Simulation summary

DFT (r2SCAN) gives the Al9Ni2Rb (11-20) surface in P6/mmm, no. 191 (nonmagnetic calculation) an E_vac − E_F of 3.98 eV.
DFT (r2SCAN) predicts that the AuCaCd (101) surface in Pnma, no. 62 has an E_vac − E_F of 3.13 eV.
r²SCAN+rVV10 predicts that the NbOZr3 (110) surface in Pm-3m, no. 221 has an E_vac − E_F of 3.18 eV.
DFT (r2SCAN) predicts that the Co5GaMn6 (100) surface in Cmmm, no. 65 has an E_vac − E_F of 4.36 eV.
DFT (r2SCAN) predicts that the AgLaNi (010) surface in Cmcm, no. 63 (nonmagnetic calculation) has an E_vac − E_F of 4.14 eV.
DFT (r2SCAN) gives the Al3Er2Ga (02-21) surface in R-3m, no. 166 an E_vac − E_F of 3.72 eV.
DFT (r2SCAN) gives the Co3Ga2 (10-11) surface in R-3m, no. 166 an E_vac − E_F of 4.55 eV.
DFT (r2SCAN) gives the AlFe5Mn2 (112) surface in P4/mmm, no. 123 an E_vac − E_F of 4.72 eV.
r²SCAN+rVV10 gives the Bi3Se2Te2 (40-1) surface in C2/m, no. 12 an E_vac − E_F of 4.19 eV.
r²SCAN+rVV10 gives the (101) surface of Tm2PbTe in I41/amd an E_vac − E_F of 3.58 eV.
DFT (r2SCAN) gives the InMg5Na2Sn2 (0001) surface in P63/mmc, no. 194 an E_vac − E_F of 2.62 eV.
DFT (r2SCAN) gives the Pt7Sc3Si4 (001) surface in C2/m, no. 12 an E_vac − E_F of 3.72 eV.
r²SCAN+rVV10 gives the (201) surface of In5Sn2Bi5 in C2/m an E_vac − E_F of 4.14 eV.
r²SCAN+rVV10 gives the Ga2Zr (114) surface in I41/amd, no. 141 an E_vac − E_F of 4.27 eV.
DFT (r2SCAN) gives the (211) surface of FeGa2O4 in Imma an E_vac − E_F of 4.57 eV.
DFT (r2SCAN) predicts that the (130) surface of Sc4GeS2 in Cmcm has an E_vac − E_F of 3.46 eV.
DFT (r2SCAN) gives the GaSnV6 (210) surface in Pm-3, no. 200 an E_vac − E_F of 4.31 eV.
DFT (r2SCAN) predicts that the (111) surface of rock-salt ZrN in Fm-3m has an E_vac − E_F of 3.85 eV. In experiments on ZrN (Fm-3m), the work function is 3.9 eV.
DFT (r2SCAN) gives the Pd2RuTa (001) surface in I4/mmm, no. 139 an E_vac − E_F of 4.27 eV.
DFT (r2SCAN) predicts that the GeNiSb (010) surface in P21/c, no. 14 (nonmagnetic calculation) has an E_vac − E_F of 4.60 eV.
r²SCAN+rVV10 predicts that the CoHf2In (100) surface in C2/m, no. 12 (nonmagnetic calculation) has an E_vac − E_F of 3.10 eV.
DFT (r2SCAN) predicts that the C3Nb4 (0001) surface in R-3m, no. 166 has an E_vac − E_F of 4.50 eV.
DFT (r2SCAN) predicts that the CoNb4Si (211) surface in P4/mcc, no. 124 (nonmagnetic calculation) has an E_vac − E_F of 4.27 eV.
DFT (r2SCAN) gives the GeNi5P (112) surface in P4/mmm, no. 123 (nonmagnetic calculation) an E_vac − E_F of 4.95 eV.
DFT (r2SCAN) gives the GeNi8Si7 (20-1) surface in P-1, no. 2 (nonmagnetic calculation) an E_vac − E_F of 5.00 eV.
DFT (r2SCAN) gives the (001) surface of Cu3Sn4 in C2/m an E_vac − E_F of 4.36 eV.
DFT (r2SCAN) gives the FeSbTe (100) surface in P21/c, no. 14 an E_vac − E_F of 4.68 eV.
DFT (r2SCAN) predicts that the (20-1) surface of Er2FeSi2 in C2/m has an E_vac − E_F of 2.76 eV.
r²SCAN+rVV10 predicts that the Ga2NTa3 (210) surface in P4132, no. 213 has an E_vac − E_F of 4.18 eV.
DFT (r2SCAN) gives the fluorite-type AuGa2 (100) surface an E_vac − E_F of 4.62 eV.
DFT (r2SCAN) gives the Rh3Sr2Zn (01-12) surface in R-3m, no. 166 an E_vac − E_F of 2.98 eV.
DFT (r2SCAN) gives the BeOZr3 (023) surface in Cmcm, no. 63 an E_vac − E_F of 3.81 eV.